Simulation summary

Compound  Symmetry  Method  Mean atomic volume [Å3/atom]
rhombohedral sodium bismuth fluoride (NaBiF₄)  R3̄m  PET-OMAD-S (machine-learned potential)  15.2